Computed values

At the r2SCAN+SOC level, tetragonal Sn4Au3AgLa2 (space group P-4m2) shows a density of states within about 0.4 eV of the Fermi level of 0.364 states/eV per atom. At the r²SCAN level, a (110)-oriented surface of cubic MoW2Ta (space group F-43m) (9.0 Å thin film) (remark: doubtful) shows a density of states within about 0.2 eV of the Fermi level of 0.630 states/eV per atom. At the AM05 level, the (010) surface of Ba6Mg5Ag (space group Cmmm) (9.0 Å film) shows a calculated band gap of 0.00 eV. At the optB88-vdW level, the Cu_i^0 defect in orthorhombic CuIrB (space group Fdd2) (24 atoms per supercell) shows a density of states within about 0.4 eV of the Fermi level of 0.251 states/eV per atom. According to AM05, a neutral Mg vacancy (site 1 of 3) in Mg3In2SnO8 (space group Cm) (28-atom cell) has a net spin moment of the cell of 2 μB and a largest spin moment on one atom of 0.613 μB. At the PBEsol+DMFT level, Ag substituting for Mn (next to 12 Ni) in Mn2CoNi5 (space group P4/mmm) (1 in 8) shows a largest lasting moment of a d shell in the paramagnet of 3.505 μB and a largest instantaneous moment of a d shell of 3.668 μB. According to vdW-DF3-opt1, a (010)-oriented surface of orthorhombic Ag2SiSeTe2 (space group Cmc21) (11.1 Å thin film) (remark: doubtful: it includes the strain energy of another functional's geometry) has a surface energy of 0.30 J/m2. According to PBEsol, Y6CuSe3S2 (space group C2/m) has a bulk modulus of 85 GPa. According to PBEsol+DMFT, the Sb_Ge defect in CuAl2-type iron digermanide (on 1 of 16 sublattice sites) has a largest lasting moment of a d shell in the paramagnet of 0.982 μB and a largest instantaneous moment of a d shell of 1.924 μB. According to rSCAN, the (101) surface of Ga2Te5 (space group I4/m) (10.3 Å film) has an ionization potential of 5.47 eV. According to HSE06, a (110)-oriented surface of monoclinic Cr3Ca2O8 (space group C2/m) (15.3 Å thin film) has a magnetic moment of 0.46 μB/atom. According to LDA, Pt substituting for Au (next to 11 Au and 1 Ti) in TiAu8 (space group I4/mmm) (1 in 24) has a density of states within about 0.4 eV of the Fermi level of 0.688 states/eV per atom. According to PBEsol, orthorhombic K3H2F (space group Immm) has a hole mass (harmonic mean over directions) of 1.683 m_e, a shear modulus (Hill average) of 13.21 GPa, a Young's modulus (Hill average) of 32.27 GPa, a Poisson's ratio (Hill average) of 0.222 and a longitudinal speed of sound in a polycrystal of 4.458 km/s. According to r2SCAN+SOC, a (100)-oriented surface of tetragonal Ga5MoSc2 (space group I4mm) (15.3 Å thin film) (remark: doubtful: it includes the strain energy of another functional's geometry) has a surface energy of 1.33 J/m2. At the LDA level, orthorhombic AlV5 (space group Cmmm) shows a density of states within about 0.2 eV of the Fermi level of 1.022 states/eV per atom. According to LDA, orthorhombic PtPdSi2 (space group Pmn21) (remark: doubtful: it includes the strain energy of another functional's geometry) has a formation energy of -0.68 eV/atom.